Compound  Symmetry  System  Functional  Result
C6H12N3OP  R3m  P = 8 GPa  r²SCAN  harmonic average of the effective mass of holes over crystal directions 1.834 m₀
TiHf4SSe9  Cm  -  r2SCAN+D3(BJ)  harmonic average of the effective mass of holes over crystal directions 0.257 m₀
AsNS2Cl6  Immm  at the lattice parameters of SbNS2Cl6  rev-vdW-DF2  harmonic average of the effective mass of holes over crystal directions 1.424 m₀
Al3N2As  Cmc2_1  (001) in-plane biaxial strain of +1.5%  GGA-PBEsol  harmonic average of the effective mass of holes over crystal directions 0.962 m₀; strain energy 5.449 meV atom⁻¹; average in-plane normal stress (+ tensile, − compressive) 4.283 GPa